CsMnO4 [Pnma] / r²SCAN / heat of formation -1.60 eV per atom
Hf2Zn3Al intermetallic [Fmmm, orthorhombic] / r²SCAN / heat of formation -0.35 eV per atom
MgIrPd2B [P4/mmm] / r²SCAN / heat of formation -0.43 eV per atom
lanthanum iridium palladium arsenide (LaIrPdAs2) [P4/nmm, tetragonal] / r²SCAN / heat of formation -1.02 eV per atom
CoCu2Al3 intermetallic [P4/mmm, tetragonal] / r²SCAN / heat of formation -0.35 eV per atom
epsilon-Fe5Al8 / r²SCAN / heat of formation -0.21 eV per atom
La3Ir3Zn2 [Cmcm] / r²SCAN / heat of formation -0.65 eV per atom
KCaHF2 [P4/mmm, tetragonal] / r²SCAN / heat of formation -2.62 eV per atom